Simulation summary

surface reaction HCOOH* → HCO* + OH* on the (110) facet of Mo precovered with 2.3 acac nm⁻², 1.75 nm² cell, acac: acetylacetonate by optB88-vdW//rev-vdW-DF2 (remark: the same calculation in rev-vdW-DF2 missed its lab check on clean surfaces' barriers; the layer has a lower arrangement that the search missed; any barrier to entering the layer is left out) → transition-state energy relative to the gas-phase reactant -0.64 eV
amorphous gallium zinc oxide with an atomic Ga:Zn ratio of 1:5, Zn atom (bonded to 5 O at 1.99 to 2.14 Å), defect-free, quenched sample 5 by LAK on r2SCAN geometries (remark: such values missed their lab check; a learned potential made the glass) → ⁶⁷Zn NQCC (C_Q) 19.6 MHz
otherwise bare InP(110), reaction AsH2* → AsH* + H* (decomposition of an adsorbed fragment; the group's H moves to a surface P atom that is three or more bonds from its site) at two bonded surface atoms (In-AsH2 and P-H), 1.47 nm² cell by ωB97M-V//r2SCAN+rVV10 (remark: r2SCAN+rVV10 missed its lab check on barriers) → activation barrier 1.68 eV, reverse barrier 0.92 eV
amorphous indium gallium oxide with an atomic In:Ga ratio of 3:1, O atom (bonded to 4 In; 3.18 Å from the defect) at interstitial H (charge -1; as a hydroxyl; nearest metals In at 2.4 Å, In at 2.6 Å, In at 2.8 Å, In at 2.8 Å and In at 3.5 Å) by LAK on r2SCAN geometries (remark: such values missed their lab check; a learned potential made the glass; it may ionize in a larger cell; metals trap two of the electrons, and in HSE06 such forms are almost never as stable as charge +1; includes a lasting rearrangement of the glass; the sign means little, as η is near 1) → ¹⁷O quadrupolar coupling constant C_Q 1.26 MHz
cubic Sc2O3 (Ia-3), vacancy of Sc next to interstitial H, charge 0, C1 symmetry, local vibrational mode: the highest of 4, mainly a stretch of O-H by HSE06 at r2SCAN's lattice (remark: rough, as the stretch pulls hard on its neighbours) → vibrational frequency in the harmonic approximation 3535 cm⁻¹
clean Ir(111), band of the antisymmetric N-C stretch of CH3 bonded to N (mixed with the rock of CH3 bonded to N; the 3rd highest in wavenumber of 3 such; 3 modes per cell) at the reacting site after the step Ti(NMe2)4 → Ti(NMe2)3* + NMe2*, 1.0 nm² cell by GGA-PBEsol (remark: the product may have lower forms) → average length of the stretching bonds 1.460 angstrom
HI* → H* + I* on CH₂CHCH₂-precovered Rh(111) (3.0 CH₂CHCH₂/nm²), 1.01 nm² cell by optB88-vdW//rev-vdW-DF2 (remark: the same calculation in rev-vdW-DF2 missed its lab check on clean surfaces' barriers; an adsorbed state may be short-lived; the saddle is mainly another motion than the bond's breaking) → energy barrier for the surface reaction from the adsorbed initial state 0.08 eV
amorphous In-Ga-Zn-O (In:Ga:Zn = 2:1:3), H atom (of a hydroxyl; nearest O at 1.010 and 1.61 Å; its O has Zn at 2.03 Å (which has 3 O), Zn at 2.10 Å (3 O), Zn at 2.10 Å (4 O)) at interstitial H (charge -1; as a hydroxyl; nearest metals Zn at 2.5 Å, Ga at 2.7 Å, Zn at 2.7 Å, In at 2.9 Å and In at 2.9 Å) by r²SCAN (remark: such values missed their lab check, which had only other elements; a learned potential made the glass; it may ionize in a larger cell; metals trap two of the electrons, and in HSE06 such forms are almost never as stable as charge +1; includes a lasting rearrangement of the glass) → C_Q(²H) 0.174 MHz, asymmetry parameter of the nuclear quadrupole interaction 0.03
monoclinic HfO₂, strontium at the hafnium position complexed with tungsten at the hafnium position, charge -2, spin 1, about C1 symmetry, nucleus: Hf with 7 O at 2.04 to 2.24 Å, 3.53 Å from the atom with the most spin by r2SCAN on HSE06 geometries (remark: hardly checked against measurements for such a metal; the isotropic part lacks core polarization) → isotropic hyperfine coupling constant of ¹⁷⁷Hf 4.01 MHz, dipolar ¹⁷⁷Hf hyperfine coupling constant T (A∥ = a_iso + 2T) 0.19 MHz
the reaction SiCl3OH* → SiCl2OH* + Cl* on Si-terminated Mo3Si(110) precovered with 11.8 O per nm², 1.35 nm² cell by RPBE//rev-vdW-DF2 (remark: the surface itself rearranges; the layer rearranges into a lower form than its reference; the layer has a lower arrangement that the search missed) → reverse activation barrier from the separately adsorbed products 1.06 eV
wurtzite GaN co-doped with Ca (8.33% of cation sites) and Hf (8.33% of cation sites), (0001) film at -2% biaxial strain, one quasi-random Ga40Ca4Hf4N48 cell, lowest unconstrained path found for polarization reversal in 48 formula units by GGA-PBEsol (remark: not checked against measurements) → ΔE_sw (switching barrier) 102.5 meV per formula unit
tetragonal PbTiO3 (P4mm), Al on Pb's site by HSE (remark: the host's gap is unsure; not checked against measurements) → charge-state transition level (0/+1) under the CBM 0.31 eV
bare Ta(110), ordered monolayer of the carboxylic acid C12H24O3 (R-COOH → RCOO* + ½ H2, R = 11-hydroxyundecyl), 4.35 molecules per nm², 1 per cell by BEEF-vdW on rev-vdW-DF2 geometries (remark: not checked against measurements) → WF of the uncoated surface 5.01 eV
W₂C (P3̄1m), vacancy-assisted germanium migration, on W's site, paired with a vacancy of W by PBEsol on r2SCAN geometries (remark: not checked against measurements; activation energies built on it missed their lab check) → activation energy for migration in the [001] direction 3.16 eV, E_m (3D), upper bound 3.68 eV, maximum saddle-point energy of the dopant-moving jumps, with the lowest dopant–vacancy pair as zero 3.02 eV
InGaZnO4 (R3m) with As on 11.1% of the Zn sites (1.4×10²¹ cm⁻³), crystal with Ga and Zn in separate layers, periodic array of neutral dopants, at the undoped r2SCAN lattice, site symmetry 1, no spin-orbit coupling by TASK on r2SCAN geometries (remark: the same calculation in HSE06 missed its lab check; another form is close in energy, and other methods may prefer it) → calculated energy gap change of the dopant-free host with an equal number of excess electrons in a homogeneous neutralizing background -0.034 eV, absorption-edge blueshift for the pristine host with as many added electrons and a uniform compensating background 1.244 eV, electron optical mass in the jellium-doped pure host at equal carrier density 0.473 m₀, intraband plasma frequency of the pure host at equal electron doping with a homogeneous neutralizing background 1.99 eV
the reaction Co(CO)3(NO)* → Co(CO)3* + NO* on Co/Si-terminated CoSi(100) precovered with 12.8 H per nm², 1.17 nm² cell by harmonic transition-state theory on RPBE//rev-vdW-DF2 (remark: the layer rearranges into a higher form than its reference, and a lower one may exist; an adsorbed state may be short-lived; it may split as it lands; only an estimate, as no saddle converged; may be too fast, as any rise to the separated fragments isn't counted; further bonds break past the saddle; the reactant is unbound in this method, so this means little) → base-10 logarithm of the forward reaction rate constant in s⁻¹ at 200 °C 5.7, base-10 logarithm of the forward reaction rate constant in s⁻¹ at 300 °C 7.1, base-10 logarithm of the forward reaction rate constant in s⁻¹ at 400 °C 8.0